amorphous HfO2 with 6.7 OH per nm², reaction SiH3(nBu) → SiH2(nBu)* + H* (with one of the surface's OH pulled off it and onto the Si in the product's settled form, so that the unit has no bond to the surface; SiH3(nBu) = butylsilane), 1.19 nm² cell, gas at 10 Pa / transition-state theory on r²SCAN+rVV10 (remark: this method missed its lab check on sticking probabilities; one patch of a glass that a learned potential made; with estimated vibrations) / log10 of the prefactor of the reaction from the adsorbed state in s⁻¹ (250 °C): 10.9 / log10 of the rate constant of the reaction from the adsorbed state in s⁻¹ (250 °C): 2.3
bare TiN(100) surface, reaction MoO2(acac)2 → MoO2(acac)* + acac* (MoO2(acac)2 = bis(acetylacetonato)dioxomolybdenum), in-plane cell area 1.78 nm² / optB88-vdW//r²SCAN+rVV10 (remark: r2SCAN+rVV10 missed its lab check on barriers; a higher saddle may lie on the way; the saddle may be that of another motion) / transition-state energy (relative to the separated reactants): -4.14 eV
bare Ru(0001) surface, reaction [C2H4S2]H* + Hf(NMe2)4 → [C2H4S2]Hf(NMe2)3* + HNMe2 (Hf(NMe2)4 = tetrakis(dimethylamido)hafnium) at a full inhibitor layer of 1,2-ethanedithiol (bound by ethanedithiol → C2H5S2* + ½ H2; 3.2 per nm²), less one molecule per cell,, lateral cell area 1.57 nm², under 10 Pa of gas / transition-state theory on optB88-vdW//r²SCAN+rVV10 (remark: not checked against measurements; with estimated vibrations) / Arrhenius activation energy of the reaction from the adsorbed state (250 °C): 0.14 eV / log10 of the rate constant of the reaction from the adsorbed state in s⁻¹ (250 °C): 7.3 / log10 of the reverse rate constant in s⁻¹ (250 °C): 1.5 / Arrhenius activation energy of desorption of the gaseous product (250 °C): 0.70 eV / log10 of the rate constant of desorption of the gaseous product in s⁻¹ (250 °C): 11.3 / log10 of the reaction probability per collision (250 °C): -0.7
bare Mo(110) surface, H2 adsorbed on a full inhibitor layer of C6H6 (bound by C6H6 → C6H5* + ½ H2; 2.6 per nm²), in-plane cell area 1.54 nm² / transition-state theory on optB88-vdW//r²SCAN+rVV10 (remark: r2SCAN+rVV10 missed its lab check on layers' densities and losses) / log10 of the rate constant of molecular desorption in s⁻¹ (350 °C): 13.1 / log10 of the rate constant of molecular desorption in s⁻¹ (450 °C): 13.1
amorphous Si3N4 with 4.3 NH2 and 4.3 NH per nm², carrying the product of CoCp(CO)2 → Co(C5H5)(CO)* + CO, reaction Co(C5H5)(CO)* + H2 → CoH(CO)* + CpH, in-plane cell area 1.16 nm² / optB88-vdW//r²SCAN+rVV10 (remark: not checked against measurements; its edge-sharing tetrahedra may be unusually reactive; one patch of a glass that a learned potential made; the precursor's own reaction is doubtful; the reference surface relaxed to a lower form; the slab has a lower form) / reaction energy (from the separated reactants to the adsorbed products): 1.38 eV / reaction energy (from the separated reactants to the separated products): 2.02 eV / reaction energy (from the separated reactants to the separated products, with the surface annealed): 1.21 eV / desorption energy of the gaseous product: 0.64 eV
OH-terminated amorphous Al2O3 (7.2 OH nm⁻²), reaction [C5H7O2]* + Hf(NMe2)4 → NMe2* + [C5H7O2]Hf(NMe2)3* (Hf(NMe2)4 = tetrakis(dimethylamido)hafnium) at a full inhibitor layer of acetylacetone (enol) (bound by Hacac + OH* → C5H7O2* + H2O; 3.6 per nm²), lateral cell area 1.11 nm², under 10 Pa of gas / transition-state theory on ωB97M-V//r²SCAN+rVV10 (remark: not checked against measurements; from a constrained structure, not a true saddle; one patch of a glass that a learned potential made; the slab has a lower form; the top may be a constrained point on the way into the layer; with estimated vibrations) / log10 of the rate constant of the reaction from the adsorbed state in s⁻¹ (250 °C): -8.0
bare Cu(111) surface, reaction MoO2(acac)2 → MoO(acac)2* + O* (MoO2(acac)2 = bis(acetylacetonato)dioxomolybdenum), in-plane cell area 1.48 nm² / RPBE//r²SCAN+rVV10 (remark: not checked against measurements) / reaction energy (from the separated reactants to the adsorbed products): 2.26 eV
amorphous SiO2 with 4.1 OH per nm², reaction O-[C3H9Si]* + Al(iBu)3 → O-Al(iBu)2* + [C3H9Si]iBu (Al(iBu)3 = triisobutylaluminium) at a full inhibitor layer of (dimethylamino)trimethylsilane (bound by SiMe3(NMe2) + H* → SiC3H9* + C2H7N; 2.8 per nm²), 1.45 nm² cell, gas at 10 Pa / transition-state theory on optB88-vdW//r²SCAN+rVV10 (remark: not checked against measurements; from a constrained structure, not a true saddle; one patch of a glass that a learned potential made; the slab has a lower form; with estimated vibrations) / log10 of the rate constant of the reaction from the adsorbed state in s⁻¹ (250 °C): -9.7
bare W(110) surface, reaction [C6H6N]* + Hf(MeCp)2Me(OMe) → Me* + [C6H6N]Hf(MeCp)2(OMe)* (Hf(MeCp)2Me(OMe) = methoxo(methyl)bis(methylcyclopentadienyl)hafnium) at a full inhibitor layer of aniline (bound by aniline → C6H6N* + ½ H2; 2.7 per nm²), in-plane cell area 1.48 nm² / rev-vdW-DF2//r²SCAN+rVV10 (remark: not checked against measurements) / reaction energy (from the separated reactants to the adsorbed products): -0.87 eV
wz-CoO(0001) with 5.7 bridging OH nm⁻², as a model of the native oxide on cobalt, reaction O-[C3H9Si]* + Hf(NMe2)4 → O-Hf(NMe2)3* + [C3H9Si]NMe2 (Hf(NMe2)4 = tetrakis(dimethylamido)hafnium) at a full inhibitor layer of (dimethylamino)trimethylsilane (bound by SiMe3(NMe2) + H* → SiC3H9* + C2H7N; 2.8 per nm²), less one molecule per cell,, lateral cell area 1.40 nm², under 10 Pa of gas / transition-state theory on r²SCAN+rVV10 (remark: not checked against measurements; with estimated vibrations) / log10 of the prefactor of the reaction from the adsorbed state in s⁻¹ (250 °C): 13.1 / log10 of the rate constant of the reaction from the adsorbed state in s⁻¹ (250 °C): 3.5
a-TiO2/O-Mo(PhEt)(PhEt·H)* with 4.1 OH nm⁻², formed via O-H* + Mo(PhEt)2 → O-Mo(PhEt)(PhEt·H)*, reaction Mo(PhEt)(PhEt·H)* + H2 → Mo(PhEt·H)(H2)* + PhEt (with the co-reactant's H-H bond parted), lateral cell area 1.46 nm², under 10 Pa of gas / transition-state theory on rev-vdW-DF2//r²SCAN+rVV10 (remark: not checked against measurements; a higher saddle may lie on the way; a lower path may exist; an unconfirmed saddle; from a constrained structure, not a true saddle; its electronic state is in doubt; one patch of a glass that a learned potential made; the precursor's own reaction is doubtful) / log10 of the rate constant of the reaction from the adsorbed state in s⁻¹ (250 °C): -2.2
Ge(100) (2×1) reconstructed surface with every dimer atom capped by one H, reaction Ge-H* + MoCl5 → Ge-MoCl4* + HCl, lateral cell area 1.28 nm², under 10 Pa of gas / transition-state theory on r²SCAN+rVV10 (remark: this method missed its lab check on sticking probabilities; an electron probably moves on adsorption) / Arrhenius activation energy of the reaction from the adsorbed state (250 °C): 0.52 eV / log10 of the prefactor of the reaction from the adsorbed state in s⁻¹ (250 °C): 13.3 / log10 of the rate constant of the reaction from the adsorbed state in s⁻¹ (250 °C): 8.3
Si(100)-2×1 fully covered by H–Si–Si–NH2 dimers with the same orientation along the row, reaction Si-H* + MoOCl4 → Si-Cl* + MoHOCl3, in-plane cell area 1.18 nm² / optB88-vdW//r²SCAN+rVV10 (remark: r2SCAN+rVV10 missed its lab check on barriers; an electron probably moves on adsorption) / activation barrier (from the adsorbed state): 0.86 eV
hydroxylated wurtzite ZnO(0001), with 5.6 bridging OH per nm², tetrakis(dimethylamido)hafnium adsorbed on a full inhibitor layer of (dimethylamino)trimethylsilane (bound by SiMe3(NMe2) + H* → SiC3H9* + C2H7N; 2.8 per nm²), 1.44 nm² cell, gas at 10 Pa / transition-state theory on rev-vdW-DF2//r²SCAN+rVV10 (remark: not checked against measurements; the polar slab has an unscreened field; with estimated vibrations) / log10 of the equilibrium fractional coverage by the intact molecule, ignoring reactions (250 °C): -11.3
(0001)-oriented hexagonal La2O3 with a hydroxyl-terminated surface carrying 10.0 OH sites per nm², reaction O-H* + RuO4 → O-RuO3(OH)*, lateral cell area 1.20 nm², under 10 Pa of gas / transition-state theory on rev-vdW-DF2//r²SCAN+rVV10 (remark: this method missed its lab check on sticking probabilities; an electron probably moves on adsorption; its electronic state is in doubt; the slab has a lower form; the surface has many forms, and lower ones may exist; with estimated vibrations) / log10 of the rate constant of the reaction from the adsorbed state in s⁻¹ (250 °C): 7.8
amorphous Ta2O5 with 4.7 OH per nm², carrying the product of Ru(PhEt)(Et-chd) → RuC8H12* + C8H10* (and then C8H10 leaves to the gas), reaction Ru(Et-chd)* + H2 → Ru(H2)* + Et-chd (with the co-reactant's H-H bond parted), lateral cell area 1.27 nm², under 10 Pa of gas / transition-state theory on HSE06-D3(BJ)//r²SCAN+rVV10 (remark: not checked against measurements; a barrierless path may exist; a higher saddle may lie on the way; a lower path may exist; includes a rearrangement of the surface; one patch of a glass that a learned potential made; the precursor's own reaction is doubtful; the slab has a lower form) / log10 of the net rate per site in s⁻¹, ignoring competing reactions (150 °C): -9.8 / log10 of the net rate per site in s⁻¹, ignoring competing reactions (250 °C): -7.4 / log10 of the net rate per site in s⁻¹, ignoring competing reactions (350 °C): -5.8 / log10 of the net rate per site in s⁻¹, ignoring competing reactions (450 °C): -4.6